With r²SCAN, we obtain for TaV2AuN (space group P4/mmm, No. 123) a ΔHf of -0.70 eV/atom.